amorphous InGaZnO₄ quenched at 3 K/ps, O atom (bonded to 2 In, 1 Ga and 1 Zn; 2.70 Å from the defect) at interstitial H (charge -1; as H on metal; nearest metals Ga at 1.7 Å, Zn at 1.8 Å, Ga at 2.5 Å, In at 2.9 Å and In at 3.2 Å) | DFT-r2SCAN (remark: such values missed their lab check; a learned potential made the glass; usually not the lowest form at this charge) | quadrupole coupling C_Q of ¹⁷O: 1.85 MHz | field-gradient asymmetry η: 0.64